Computed values

At the PBEsol level, Ti$_{2}$Mo$_{5}$ (C2/m) shows a lattice constant a of 9.880 Å, a length of lattice vector b of 3.122 Å, a length of lattice vector c of 7.035 Å, a crystallographic density D$_{x}$ of 8.908 g/cm³, an average nearest-neighbor distance of 2.683 Å and a cell angle beta (conventional cell) of 98.62 degrees.